First-principles data

[r²SCAN] PtLuGe in Pnma, after r2SCAN structural relaxation, unit cell with b < a < c: Sharvin conductance per unit area through the (001) plane = 0.327 ×10¹⁵ S/m², Sharvin conductance per unit area through the (100) plane = 0.391 ×10¹⁵ S/m², Sharvin conductance per unit area through the (010) plane = 0.559 ×10¹⁵ S/m², Sharvin conductance per unit area through the (110) plane = 0.509 ×10¹⁵ S/m², Sharvin conductance per unit area through the (101) plane = 0.367 ×10¹⁵ S/m², Sharvin conductance per unit area through the (011) plane = 0.515 ×10¹⁵ S/m²
[r²SCAN + SOC] ZrVP in Pnma, r2SCAN structure, axes b < a < c: Sharvin conductance per unit area through the (111) plane = 0.320 ×10¹⁵ S/m²
[GGA-PBEsol] Pd2Ca3 in R-3, r2SCAN-optimized geometry: Sharvin conductance per unit area through the (0001) plane = 0.273 ×10¹⁵ S/m², Sharvin conductance per unit area through the (10-10) plane = 0.224 ×10¹⁵ S/m², Sharvin conductance per unit area through the (11-20) plane = 0.224 ×10¹⁵ S/m², Sharvin conductance per unit area through the (10-11) plane = 0.233 ×10¹⁵ S/m²
[RPBE] gallium in Cmcm (remark: not checked against measurements; the lattice has imaginary phonons at 295 K in one or more functionals): Sharvin conductance per unit area through the (111) plane = 1.08 ×10¹⁵ S/m², orientation-averaged ballistic conductance per unit area = 1.06 ×10¹⁵ S/m²
[GGA-PBEsol] C15 Al2Sc in Fd-3m, r2SCAN structure: Sharvin conductance per unit area through the (001) plane = 0.526 ×10¹⁵ S/m², Sharvin conductance per unit area through the (110) plane = 0.542 ×10¹⁵ S/m², Sharvin conductance per unit area through the (111) plane = 0.543 ×10¹⁵ S/m²
[r²SCAN] Zn12Y in I4/mmm, r2SCAN-optimized geometry: Sharvin conductance per unit area through the (001) plane = 0.590 ×10¹⁵ S/m², Sharvin conductance per unit area through the (100) plane = 0.385 ×10¹⁵ S/m², Sharvin conductance per unit area through the (110) plane = 0.405 ×10¹⁵ S/m², Sharvin conductance per unit area through the (101) plane = 0.549 ×10¹⁵ S/m², Sharvin conductance per unit area through the (111) plane = 0.522 ×10¹⁵ S/m²
[HSE] RhZrP in Pnma, after r2SCAN structural relaxation, unit cell with b < a < c (remark: its Fermi surface is small, so slight doping could change this greatly; this method found a gap on its coarse mesh, which may be false): Sharvin conductance per unit area through the (001) plane = 0.0292 ×10¹⁵ S/m², Sharvin conductance per unit area through the (100) plane = 0.0278 ×10¹⁵ S/m², Sharvin conductance per unit area through the (010) plane = 0.0312 ×10¹⁵ S/m², Sharvin conductance per unit area through the (110) plane = 0.0305 ×10¹⁵ S/m², Sharvin conductance per unit area through the (101) plane = 0.0294 ×10¹⁵ S/m², Sharvin conductance per unit area through the (011) plane = 0.0311 ×10¹⁵ S/m²
[r²SCAN + SOC] Rh5Mg2GeB2 in P4/mbm, r2SCAN-optimized geometry: Sharvin conductance per unit area through the (001) plane = 0.301 ×10¹⁵ S/m², Sharvin conductance per unit area through the (100) plane = 0.217 ×10¹⁵ S/m², Sharvin conductance per unit area through the (110) plane = 0.217 ×10¹⁵ S/m², Sharvin conductance per unit area through the (101) plane = 0.294 ×10¹⁵ S/m², Sharvin conductance per unit area through the (111) plane = 0.289 ×10¹⁵ S/m²
[r²SCAN] B33 AlZr, crystal structure from r2SCAN, cell edges a, c, b in order of increasing length: Sharvin conductance per unit area through the (111) plane = 0.699 ×10¹⁵ S/m²
[r²SCAN + SOC] ZrSi2-type LuGe2, DFT-r2SCAN optimised structure, c0 < a0 < b0: Sharvin conductance per unit area through the (111) plane = 0.629 ×10¹⁵ S/m²
[r²SCAN] Al5Ni2Zr in I4/mmm (remark: not checked against measurements): Sharvin conductance per unit area through the (001) plane = 0.300 ×10¹⁵ S/m², Sharvin conductance per unit area through the (100) plane = 0.514 ×10¹⁵ S/m², Sharvin conductance per unit area through the (110) plane = 0.520 ×10¹⁵ S/m², Sharvin conductance per unit area through the (101) plane = 0.501 ×10¹⁵ S/m², Sharvin conductance per unit area through the (111) plane = 0.513 ×10¹⁵ S/m², orientation-averaged ballistic conductance per unit area = 0.449 ×10¹⁵ S/m²
[GGA-PBEsol] Zn11Y3 in Immm, r2SCAN-relaxed structure, a < b < c: Sharvin conductance per unit area through the (001) plane = 0.421 ×10¹⁵ S/m², Sharvin conductance per unit area through the (100) plane = 0.582 ×10¹⁵ S/m², Sharvin conductance per unit area through the (010) plane = 0.389 ×10¹⁵ S/m², Sharvin conductance per unit area through the (110) plane = 0.558 ×10¹⁵ S/m², Sharvin conductance per unit area through the (101) plane = 0.572 ×10¹⁵ S/m², Sharvin conductance per unit area through the (011) plane = 0.416 ×10¹⁵ S/m²
[GGA-PBEsol] Ga4NiLu in Cmcm, crystal structure from r2SCAN, cell edges a, c, b in order of increasing length: Sharvin conductance per unit area through the (111) plane = 0.536 ×10¹⁵ S/m²
[GGA-PBEsol] V2Nb4Si5 in Ibam, DFT-r2SCAN optimised structure, c0 < a0 < b0: Sharvin conductance per unit area through the (111) plane = 0.417 ×10¹⁵ S/m²
[r²SCAN + SOC] Pd3B in Pnma, r2SCAN structure, axes c < a < b: Sharvin conductance per unit area through the (001) plane = 0.593 ×10¹⁵ S/m², Sharvin conductance per unit area through the (100) plane = 0.434 ×10¹⁵ S/m², Sharvin conductance per unit area through the (010) plane = 0.587 ×10¹⁵ S/m², Sharvin conductance per unit area through the (110) plane = 0.512 ×10¹⁵ S/m², Sharvin conductance per unit area through the (101) plane = 0.543 ×10¹⁵ S/m², Sharvin conductance per unit area through the (011) plane = 0.614 ×10¹⁵ S/m²
[TASK] Pt2Mo-type VNi2 in Immm (remark: not checked against measurements): Sharvin conductance per unit area through the (111) plane = 1.34 ×10¹⁵ S/m², orientation-averaged ballistic conductance per unit area = 1.11 ×10¹⁵ S/m²
[r²SCAN + SOC] Zr2Ga3 in Fdd2, r2SCAN structure, axes c < a < b: Sharvin conductance per unit area through the (001) plane = 0.482 ×10¹⁵ S/m², Sharvin conductance per unit area through the (100) plane = 0.339 ×10¹⁵ S/m², Sharvin conductance per unit area through the (010) plane = 0.311 ×10¹⁵ S/m², Sharvin conductance per unit area through the (110) plane = 0.337 ×10¹⁵ S/m², Sharvin conductance per unit area through the (101) plane = 0.447 ×10¹⁵ S/m², Sharvin conductance per unit area through the (011) plane = 0.463 ×10¹⁵ S/m²
[LAK] C15 V2Ta, r2SCAN-optimized geometry: Sharvin conductance per unit area through the (001) plane = 0.673 ×10¹⁵ S/m², Sharvin conductance per unit area through the (110) plane = 0.688 ×10¹⁵ S/m², Sharvin conductance per unit area through the (111) plane = 0.675 ×10¹⁵ S/m²
[GGA-PBEsol] Ta2N in P-3m1 (remark: not checked against measurements): Sharvin conductance per unit area through the (0001) plane = 0.858 ×10¹⁵ S/m², Sharvin conductance per unit area through the (10-10) plane = 0.697 ×10¹⁵ S/m², Sharvin conductance per unit area through the (11-20) plane = 0.691 ×10¹⁵ S/m², Sharvin conductance per unit area through the (10-11) plane = 0.736 ×10¹⁵ S/m², orientation-averaged ballistic conductance per unit area = 0.739 ×10¹⁵ S/m²
[GGA-PBEsol] NiLuSi2 in Cmcm, crystal structure from r2SCAN, cell edges a, c, b in order of increasing length: Sharvin conductance per unit area through the (111) plane = 0.576 ×10¹⁵ S/m²
[GGA-PBEsol] Bi2Ge3Te6 in R3m, r2SCAN structure (remark: without dispersion, so weakly bound layers or chains may lie too far apart; it has a gap, or nearly one, in some functional, so may be no metal): Sharvin conductance per unit area through the (0001) plane = 0.0402 ×10¹⁵ S/m², Sharvin conductance per unit area through the (10-10) plane = 0.0586 ×10¹⁵ S/m², Sharvin conductance per unit area through the (11-20) plane = 0.0602 ×10¹⁵ S/m², Sharvin conductance per unit area through the (10-11) plane = 0.0587 ×10¹⁵ S/m²
[HSE] Bi5MgLa3 in P63/mcm, r2SCAN-optimized geometry (remark: without dispersion, so weakly bound layers or chains may lie too far apart): Sharvin conductance per unit area through the (0001) plane = 0.278 ×10¹⁵ S/m², Sharvin conductance per unit area through the (10-10) plane = 0.205 ×10¹⁵ S/m², Sharvin conductance per unit area through the (11-20) plane = 0.209 ×10¹⁵ S/m², Sharvin conductance per unit area through the (10-11) plane = 0.271 ×10¹⁵ S/m²
[GGA-PBEsol] cesium graphite in P6/mmm, r2SCAN-optimized geometry: Sharvin conductance per unit area through the (0001) plane = 0.0792 ×10¹⁵ S/m², Sharvin conductance per unit area through the (10-10) plane = 0.414 ×10¹⁵ S/m², Sharvin conductance per unit area through the (11-20) plane = 0.429 ×10¹⁵ S/m², Sharvin conductance per unit area through the (10-11) plane = 0.343 ×10¹⁵ S/m²
[r²SCAN + SOC] Zn5Sr in Pnma, r²SCAN geometry, b < c < a setting: Sharvin conductance per unit area through the (111) plane = 0.383 ×10¹⁵ S/m²
[RPBE] B19 RhMo (remark: not checked against measurements; the lattice has imaginary phonons at 295 K in one or more functionals): Sharvin conductance per unit area through the (001) plane = 0.927 ×10¹⁵ S/m², Sharvin conductance per unit area through the (100) plane = 1.06 ×10¹⁵ S/m², Sharvin conductance per unit area through the (010) plane = 1.24 ×10¹⁵ S/m², Sharvin conductance per unit area through the (110) plane = 1.26 ×10¹⁵ S/m², Sharvin conductance per unit area through the (101) plane = 1.07 ×10¹⁵ S/m², Sharvin conductance per unit area through the (011) plane = 1.20 ×10¹⁵ S/m²
[r²SCAN + SOC] Ni2LaAsN in Cmcm, crystal structure from r2SCAN, cell edges a, c, b in order of increasing length: Sharvin conductance per unit area through the (001) plane = 0.491 ×10¹⁵ S/m², Sharvin conductance per unit area through the (100) plane = 0.535 ×10¹⁵ S/m², Sharvin conductance per unit area through the (010) plane = 0.401 ×10¹⁵ S/m², Sharvin conductance per unit area through the (110) plane = 0.529 ×10¹⁵ S/m², Sharvin conductance per unit area through the (101) plane = 0.529 ×10¹⁵ S/m², Sharvin conductance per unit area through the (011) plane = 0.494 ×10¹⁵ S/m²
[GGA-PBEsol] TaBe2 in Fd-3m, r2SCAN structure: Sharvin conductance per unit area through the (001) plane = 0.453 ×10¹⁵ S/m², Sharvin conductance per unit area through the (110) plane = 0.469 ×10¹⁵ S/m², Sharvin conductance per unit area through the (111) plane = 0.484 ×10¹⁵ S/m²
[LAK] Sn3Sc5 in P63/mcm, r2SCAN-optimized geometry: Sharvin conductance per unit area through the (0001) plane = 0.218 ×10¹⁵ S/m², Sharvin conductance per unit area through the (10-10) plane = 0.208 ×10¹⁵ S/m², Sharvin conductance per unit area through the (11-20) plane = 0.207 ×10¹⁵ S/m², Sharvin conductance per unit area through the (10-11) plane = 0.218 ×10¹⁵ S/m²
[r²SCAN] fluorite-type Sn2Pt in Fm-3m, r2SCAN-optimized geometry: Sharvin conductance per unit area through the (001) plane = 0.476 ×10¹⁵ S/m², Sharvin conductance per unit area through the (110) plane = 0.507 ×10¹⁵ S/m², Sharvin conductance per unit area through the (111) plane = 0.538 ×10¹⁵ S/m²
[HSE] Sn2Ga3Ni5 in Cmcm, crystal structure from r2SCAN, cell edges a, c, b in order of increasing length: Sharvin conductance per unit area through the (111) plane = 0.706 ×10¹⁵ S/m²
[r²SCAN] RuTaP in Pnma, after r2SCAN structural relaxation, unit cell with b < a < c: Sharvin conductance per unit area through the (111) plane = 0.200 ×10¹⁵ S/m²
[HSE] Sn2Rh in I4/mcm, r2SCAN-optimized geometry: Sharvin conductance per unit area through the (001) plane = 0.436 ×10¹⁵ S/m², Sharvin conductance per unit area through the (100) plane = 0.552 ×10¹⁵ S/m², Sharvin conductance per unit area through the (110) plane = 0.523 ×10¹⁵ S/m², Sharvin conductance per unit area through the (101) plane = 0.479 ×10¹⁵ S/m², Sharvin conductance per unit area through the (111) plane = 0.489 ×10¹⁵ S/m²